{"compound": "ZnO", "system": "pair made of a Cu-on-Zn substitution and a Mg-on-Zn substitution (Cu(Zn)–Mg(Zn)), charge 0, spin 1/2, about C1 symmetry, nucleus: Mg with 4 O at 1.95 to 1.97 Å, part of the defect, 3.24 Å from the atom with the most spin", "method": "HSE06", "remark": "the isotropic part lacks core polarization", "²⁵Mg HFC principal component Aii (smallest in magnitude) [MHz]": -0.03, "²⁵Mg HFC principal component Aii (middle in magnitude) [MHz]": 0.35, "²⁵Mg HFC principal component Aii (largest in magnitude) [MHz]": 0.37}
{"compound": "MgO", "system": "pair made of an Al-on-Mg substitution and a Mg-site vacancy (Al(Mg)–V(Mg)), charge +1, spin 1, about C2v symmetry, nucleus: Mg with 6 O at 2.05 to 2.14 Å, 2.14 Å from the atom with the most spin, mean of 4 alike", "method": "HSE06", "remark": "the isotropic part lacks core polarization", "²⁵Mg HFC principal component Aii (smallest in magnitude) [MHz]": 0.84, "²⁵Mg HFC principal component Aii (middle in magnitude) [MHz]": 1.16, "²⁵Mg HFC principal component Aii (largest in magnitude) [MHz]": 1.20}